DFT results

Within DFT (r2SCAN), Ba₂SrCaZr₄O₁₂ (I4/mmm) is found to have a me* of 0.52 m₀. monoclinic gallium telluride (C2/m) was studied in r2SCAN+D3(BJ), where its me* equals 0.24 m₀. A nanosheet of 3R-molybdenum disulfide (R3m) (layer count 4) was studied in non-SCC DFTB+LJ (tight binding), where its me* equals 0.60 m₀. Li2TaNbO6 (I4mm) was studied in DFT (r2SCAN) (remark: doubtful), where its me* equals 0.49 m₀. Within PBEsol+D3, Sn₃SSe₅ (Cm) is found to have a me* of 0.32 m₀. Within PBEsol+D3, a nanosheet of LiAuI₄ (P2₁/c) (number of layers: 1) (remark: doubtful) is found to have a me* of 1.68 m₀. Within DFT (r2SCAN), NaAgCl₂ (P4/mmm) is found to have a me* of 0.32 m₀. Na₄MgZnSi₂O₈ (P1) was studied in DFT (r2SCAN), where its me* equals 0.44 m₀. Within PBE+D3(BJ), ordered In₀.₅Ga₀.₅Se (R3m) (remark: doubtful: the gap is so narrow that the bands may be inverted) is found to have a me* of 0.07 m₀. Hf₂ZrS₄Se₂ (Cm) was studied in PBE+D3(BJ) (remark: doubtful), where its me* equals 0.52 m₀. Within r2SCAN+D3(BJ), ordered GaTe₀.₅Se₀.₅ (Cm) is found to have a me* of 0.22 m₀. Ca₃SnTa₄O₁₄ (R-3m) was studied in DFT (LDA), where its me* equals 0.75 m₀. A nanosheet of tellurobismuthite (bismuth telluride) (number of layers: 1) was studied in LDA (VWN), where its me* equals 0.08 m₀. ordered Sn₀.₅Si₀.₅O₂ (C2) was studied in revPBE, where its me* equals 0.68 m₀. Within DFT-PBE, Bi₂Sb₂Se₃Te₃ (Cm) is found to have a me* of 0.15 m₀. Within PBE+D3(BJ), a nanosheet of 4H-tin disulfide (layer count 3) is found to have a me* of 0.36 m₀. Within r2SCAN+rVV10, SnGeSeTe (R3m) (remark: doubtful: the gap is so narrow that the bands may be inverted) is found to have a me* of 0.19 m₀. Cd3SeS2 (Imm2) was studied in DFT (LDA), where its me* equals 0.07 m₀. Within DFT-PBE, a nanosheet of PtZnO₂ (P4/nmm) (number of layers: 1) is found to have a me* of 0.16 m₀. Within DFT-PBEsol, InGa₂AlO₆ (Cm) is found to have a me* of 0.25 m₀. ordered Sn₀.₀₆₂₅Si₀.₄₃₇₅Ge₀.₅ (F-43m) was studied in DFT (LDA), where its me* equals 0.27 m₀. Within DFT (LDA), InScAl2O6 (Cm) is found to have a me* of 0.38 m₀. Sc₈AlInN₁₀ (P2/m) was studied in LAK (remark: doubtful), where its me* equals 0.39 m₀. CdHgZn₂S₄ (Pm) was studied in DFT-PBEsol, where its me* equals 0.10 m₀. Within DFT-PBEsol, Sc₃GaIn₂N₆ (Pm) is found to have a me* of 0.30 m₀. A nanosheet of BiSb₃Se₄Te₂ (Pm) (number of layers: 1) was studied in DFT (r2SCAN), where its me* equals 0.12 m₀. Lu₂GeSiO₇ (Cm) was studied in DFT-PBE, where its me* equals 0.44 m₀. Within DFT-PBEsol, Cd₂Hg₂ZnS₅ (Imm2) is found to have a me* of 0.06 m₀. Sc2AlInSi4O14 (C2) was studied in DFT-PBEsol, where its me* equals 0.69 m₀. A nanosheet of WSeTe (P-3m1) (layer count 2) was studied in r2SCAN+D3(BJ), where its me* equals 0.36 m₀. TiSi3O8 (Immm) was studied in DFT-PBE, where its me* equals 1.51 m₀. Within DFT-PBEsol, Sn₂Si₂SSe₇ (P1) (remark: doubtful) is found to have a me* of 0.81 m₀.